Simulation summary

According to r2SCAN+rVV10 on r2SCAN geometries, cleavage along the (100) plane of PtCu3 (No. 221) (L12 structure, cut between atomic planes 1.84 Å apart, with Cu and Pt outermost on one side and Cu on the other) (remark: not checked against measurements) has a relaxed cleavage energy (sum over both faces, 1×1 cell) of 4.44 J m⁻², an ideal work of separation W_sep to create two unrelaxed surfaces of 4.48 J m⁻² and an ideal cleavage strength (rigid separation, estimated at the opening where the r2SCAN stress peaks) of 28.1 GPa. According to r²SCAN, brittle cleavage along a (0001) sheet of W solutes occupying Ru lattice sites in Ru (No. 194) (3.95 W per nm² or 1 per 4 primitive cells of the plane, neutral cell, cut between atomic planes 2.13 Å apart) (remark: not checked against measurements) has a relaxed W_sep (total for the two surfaces) of 5.86 J m⁻². According to RPBE on rescaled PBEsol geometries, cleavage on the (11-20) plane of Co (P63/mmc) (cut between atomic planes 1.23 Å apart) (remark: not checked against measurements) has a relaxed cleavage energy (sum over both faces, 1×1 cell) of 4.41 J m⁻², an ideal work of separation W_sep to create two unrelaxed surfaces of 4.58 J m⁻² and a peak tensile stress in unrelaxed cleavage, approximated by the stress at PBEsol's peak-stress opening of 29.1 GPa. According to r2SCAN+rVV10 on r2SCAN geometries, cleavage through a sheet of interstitial H in the (111) plane of Ir (Fm-3m) (15.63 H per nm² or 1 per primitive cell of the plane, neutral cell, cut between atomic planes 2.22 Å apart) (remark: not checked against measurements) has a relaxed W_sep (total for the two surfaces) of 2.08 J m⁻². According to r²SCAN, cleavage along the (100) plane of TaKO3 (No. 221) (cubic perovskite structure, cut between atomic planes 2.00 Å apart, with K and O outermost on one side and Ta and O on the other) (remark: not checked against measurements; may depend on the slab's thickness) has a relaxed cleavage energy (sum over both faces, 1×1 cell) of 2.51 J m⁻², an ideal work of separation W_sep to create two unrelaxed surfaces of 3.96 J m⁻² and a rigid W_sep per broken bond of 0.79 eV. According to r2SCAN+rVV10 on r2SCAN geometries, cleavage along the (10-10) plane of CdSe (No. 186) (wurtzite structure, cut between atomic planes 2.50 Å apart, with Cd and Se outermost on both sides) (remark: not checked against measurements) has a relaxed cleavage energy (sum over both faces, 1×1 cell) of 0.850 J m⁻², an ideal work of separation W_sep to create two unrelaxed surfaces of 1.382 J m⁻² and an ideal cleavage strength (rigid separation, estimated at the opening where the r2SCAN stress peaks) of 8.90 GPa. At the PBEsol on rescaled r2SCAN geometries level, brittle cleavage along a (100) sheet of Te solutes occupying Cu lattice sites in Cu (No. 225) (3.92 Te per nm² or 1 per 4 primitive cells of the plane, neutral cell, cut between atomic planes 1.79 Å apart) (remark: not checked against measurements) shows a relaxed W_sep (total for the two surfaces) of 2.11 J m⁻². According to r²SCAN, cleavage along the (210) plane of MgO (No. 225) (with a stepped cut in a cell of 4.20 × 9.38 Å) (remark: not checked against measurements) has a work of cleavage into two relaxed surfaces with the energetically most favourable structure found at the r2SCAN level of 3.25 J m⁻². According to RPBE on rescaled r2SCAN geometries, cleavage along the (100) plane of TiSi (No. 62) (FeB-type structure, axes b < c < a, with a stepped cut in a cell of 4.99 × 7.26 Å) (remark: not checked against measurements) has a work of cleavage into two relaxed surfaces with the energetically most favourable structure found at the r2SCAN level of 4.14 J m⁻². According to PBEsol on rescaled r2SCAN geometries, cleavage on the (001) plane of Ni2Si (Pnma) (Co2Si-type structure, axes b < a < c, cut between atomic planes 0.63 Å apart, with Ni outermost on both sides) (remark: not checked against measurements) has a relaxed cleavage energy (sum over both faces, 1×1 cell) of 4.72 J m⁻², an ideal work of separation W_sep to create two unrelaxed surfaces of 4.98 J m⁻² and an ideal cleavage strength (rigid separation, estimated at the opening where the r2SCAN stress peaks) of 32.5 GPa. According to PBEsol on rescaled r2SCAN geometries, cleavage along the (001) plane of Al2Cu (No. 140) (C16 structure, cut between atomic planes 1.20 Å apart, with Cu outermost on one side and Al on the other) (remark: not checked against measurements) has a relaxed cleavage energy (sum over both faces, 1×1 cell) of 3.04 J m⁻², an ideal work of separation W_sep to create two unrelaxed surfaces of 3.29 J m⁻² and an ideal cleavage strength (rigid separation, estimated at the opening where the r2SCAN stress peaks) of 18.2 GPa.